DFT results

compound & system & theory & remark & core-level C 1s binding-energy shift (relative to C bonded to 2 H, N and C in gaseous APTES) [eV] & initial-state part of the C 1s shift (relative to C bonded to 2 H, N and C in gaseous APTES) [eV] & final-state (screening) part of the C 1s shift (relative to C bonded to 2 H, N and C in gaseous APTES) [eV] \\
\hline
amorphous SiO2 with 4.1 OH groups/nm² & C atom (in a molecule with no bond to the surface; bonded to 2 H, N and C) of intact adsorbed (3-aminopropyl)triethoxysilane, adsorbed at an areal density of 0.69/nm² & r2SCAN ΔSCF on r2SCAN+rVV10 geometries & not checked against measurements; one small patch, and a learned potential made the glass; the surface is metastable, as it has a lower form & 0.45 & 1.08 & -0.63 \\